DFT results

* ZrAuGaAl intermetallic (space group Pmmm, orthorhombic): r²SCAN quadrupole coupling size (Ga) 39.4 MHz, highest NQR line (Ga) 19.8 MHz, field gradient Vzz (Al) 2.68 ×10²¹ V/m², field gradient's asymmetry (Al) 0.20, quadrupole coupling size (Al) 9.49 MHz, highest NQR line (Al) 2.83 MHz
* Nb6CrGa2 intermetallic (space group P-62m, hexagonal): r²SCAN quadrupole coupling size (Ga) 27.7 MHz, highest NQR line (Ga) 13.8 MHz
* MgTiNi2Bi2 intermetallic (space group I-42d, tetragonal): r²SCAN quadrupole coupling size (Ti) 2.22 MHz, highest NQR line (Ti) 0.475 MHz, field gradient Vzz (Ni) 3.38 ×10²¹ V/m², field gradient's asymmetry (Ni) 0.66, quadrupole coupling size (Ni) 13.2 MHz, highest NQR line (Ni) 7.08 MHz
* MgZn4Al2 intermetallic (space group I4/mmm, tetragonal): r²SCAN quadrupole coupling size (Zn) 3.35 MHz, highest NQR line (Zn) 0.989 MHz, field gradient Vzz (Al) -1.60 ×10²¹ V/m², field gradient's asymmetry (Al) 0.00, quadrupole coupling size (Al) 5.67 MHz, highest NQR line (Al) 1.70 MHz